First-principles data

r²SCAN run on Sc4C3 (I-43d, No. 220) finished: calculated smallest direct gap = 0.58 eV
HSE run on Ag2CdSiTe2Se2 (C2, No. 5) finished: calculated smallest direct gap = 1.59 eV
HSE run on NiPtF6 (R-3, No. 148) finished: calculated smallest direct gap = 4.31 eV
HSE run on K2TiF6 (P-3m1) finished: calculated smallest direct gap = 7.26 eV, theoretical density = 2.93 g cm⁻³, energy relative to the most stable decomposition products = 11 meV per atom [lab value: density = 3.012 g/cm³ (trigonal)]